First-principles data

| compound | symmetry | system | functional | remark | defect formation energy [eV] |
|---|---|---|---|---|---|
| In2Al4P5As | No. 156 | neutral arsenic-on-phosphorus antisite defect (As_P) (site 4 of 5), 48-atom supercell, referenced to the pure elements | HSE06 hybrid DFT | doubtful: it includes the strain energy of another functional's geometry | 0.10 |